Simulation summary

r2SCAN+rVV10 run on film of GdFeO3-type SrRuO3 (010) on tetragonal NdOBr (001) finished: shortest interatomic distance across the interface = 2.67 angstrom, potential step due to the interface dipole = 1.37 eV
r2SCAN+rVV10 run on film of tetragonal HfSiS (001) on fcc Cu (110), coincidence cell 4 finished: work of separation = 1.45 J/m^2, shortest interatomic distance across the interface = 2.19 angstrom, contact potential difference Φ(film) − Φ(substrate) = 0.134 eV
r2SCAN run on Cu4Si4Y3 in Immm, No. 71, (1 2 1) facet finished: work function = 3.9 eV
r2SCAN+rVV10 run on film of α-Ti3SiC2 (0001) on hexagonal CaTa4O11 (10-12) finished: shortest interatomic distance across the interface = 1.92 angstrom
r2SCAN+rVV10 run on Cmcm AgCuS(010) on P4/nmm BaHfN2(001) finished: work of separation = 0.485 J/m^2, shortest interatomic distance across the interface = 3.31 angstrom, potential step due to the interface dipole = 2.62 eV
r2SCAN run on L12 Cu3Al in Pm-3m finished: bulk modulus K = 152 GPa
r2SCAN+rVV10 run on film of hexagonal NbN (10-11) on hexagonal Ta2GaC (0001) finished: work of separation = 4.55 J/m^2, shortest interatomic distance across the interface = 2.38 angstrom, contact potential difference Φ(film) − Φ(substrate) = -1.22 eV
r2SCAN+rVV10 run on film of rutile-type RuO2 (110) on orthorhombic Ag3AsS4 (010) finished: shortest interatomic distance across the interface = 2.24 angstrom, potential step due to the interface dipole = 0.286 eV